crystal; symmetry; method; shallow-donor binding energy in the hydrogenic effective-mass approximation [meV]; aB* of a hydrogen-like donor [Å]; static permittivity εs in the screened Coulomb potential of a point charge
Ba3GaN3; P63/m; r2SCAN; 12.4; 30.0; 19.0
TbNaS2; #166; r2SCAN; 73.61; 7.8; 12.6
Dy2NaRbO4; #194; PBEsol; 40.8; 11.8; 14.9
Be4Ga4SbAs3Te4; P2221; r²SCAN+rVV10; 37.2; 17.1; 11.2